First-principles data

When a Si vacancy near the interface of SiO2 on 4H-SiC(11-20) (0.7 Å into the 4H-SiC from interface 1, at a site bonded to 3 C + 1 O) is calculated with HSE06 hybrid DFT (remark: one site in one model; shallow levels aren't counted; the defect moves or rebonds away from this site; includes a wider rearrangement of the stack; its rebonding leaves an atom further out short of a bond), the stable charge with the Fermi level at the VBM of 4H-SiC is 2 e and the stable charge with the Fermi level at the CBM of 4H-SiC is -1 e.